Calculated properties

monoclinic Ca2Pd2Ge(100) in C2/c (9.4 Å slab) was studied in rev-vdW-DF2, where its density of states within about 0.2 eV of the Fermi level equals 0.482 states/eV per atom.

Within LDA, Si substituting for Al in CsAlSe2 in Ama2 (1 in 8) is found to have a calculated widest gap near the Fermi level of 1.638 eV and a calculated gap between filled and empty levels of 0.237 eV.

rhombohedral Y2SnC(11-20) in R-3m (5.4 Å slab) was studied in PET-OMat-S (machine-learned potential), where its surface energy equals 1.12 J/m².

Within HSE06, a sheet of TiMnSe4 in C2/m (1 layer) is found to have a largest spin moment on one atom of 3.715 μB.

Within PBEsol, a neutral Ir vacancy in SrMg8Ir4 in I4/mmm (52-atom cell) (remark: doubtful: the cell's symmetry or starting geometry may have kept it from a lower structure) is found to have a density of states within about 0.4 eV of the Fermi level of 0.667 states/eV per atom.

Within HSE06, monoclinic Ba2SrCaSe4 in P2/m is found to have a calculated band gap of 2.80 eV.

Within r2SCAN+SOC, Zr substituting for Ta in TaW6Mo in P4/mmm (1 in 4) is found to have a density of states within about 0.4 eV of the Fermi level of 0.373 states/eV per atom.

Within HSE03, monoclinic MgCuInTe3(010) in Cm (8.9 Å slab) is found to have an electron affinity of 3.57 eV.

A freestanding sheet of monoclinic SnPtSSe3 in Cm (1-layer slab) was studied in LDA (remark: doubtful), where its electron affinity equals 5.03 eV.

trigonal SrMg2P2(11-20) in P-3m1 (6.4 Å slab) was studied in HSE06, where its ionization potential equals 4.52 eV.

Within vdW-DF-cx, a neutral Cu interstitial in Ta2W2SSe7 in Pm (24-atom cell) is found to have a density of states within about 0.4 eV of the Fermi level of 0.407 states/eV per atom.

The point defect Si(Sb) (3-fold site) in hexagonal KV3Sb5 in P6/mmm (site fraction 1/15) was studied in r2SCAN+SOC, where its density of states within about 0.4 eV of the Fermi level equals 0.520 states/eV per atom.

Within PBEsol, the point defect Ca(La) in hexagonal La3Pt2In3 in P-62m (site fraction 1/9) is found to have a lattice constant a of 7.773 Å, a lattice constant c of 3.876 Å, a mean distance from the doped site to its 10 nearest neighbours of 3.224 Å and a change in volume per atom of -0.852 %.

Within HSE06, K substituting for Hf in Hf2Ge in I4/mcm (1 in 16) is found to have a density of states within about 0.4 eV of the Fermi level of 0.472 states/eV per atom.

Within HISS, orthorhombic Li3NbO4(110) in Pmn2_1 (8.5 Å slab) is found to have an electron affinity of 0.84 eV.

rhombohedral Pd4Co3CuO8 in R-3m was studied in SOGGA11, where its net moment equals 0.10 μB per atom.

Within HISS, the neutral point defect Br(Hg) (site 3 of 3) in orthorhombic Hg5O4Br2 in Ibam (44-atom host supercell) is found to have a calculated widest gap near the Fermi level of 1.187 eV, a calculated gap between filled and empty levels of 1.187 eV, a net spin moment of the cell of 1 μB and a largest spin moment on one atom of 0.313 μB.

Within PBEsol, the point defect Sb(Si) (next to 4 Mo, 1 Si and 4 Ti) in monoclinic Ti2Mo3Si4 in P2_1/c (site fraction 1/16) is found to have a substitution energy of 2.00 eV.

A sheet of RhSeI in P21/m (1 layer) was studied in r2SCAN+D3(BJ), where its ionization potential equals 5.40 eV.

cubic ZrRuRhGa(110) in F-43m (8.8 Å slab) was studied in r²SCAN, where its surface energy equals 2.10 J/m².

The point defect Sb(Ru) (site 2 of 2) in 6H-BaRuO3 in P6_3/mmc (site fraction 1/6) was studied in PBEsol, where its density of states within about 0.4 eV of the Fermi level equals 0.596 states/eV per atom.

Within PET-OMat-S (machine-learned potential), tetragonal RuPt(110) in P4/mmm (11.4 Å slab) is found to have a surface energy of 2.42 J/m².

Li2SrPH in Cmcm was studied in r²SCAN, where its volume equals 16.3 Å³ per atom.

Within PET-MAD-S 1.6 (machine-learned potential), In5Bi in R32 is found to have an energy of formation of 0.04 eV per atom.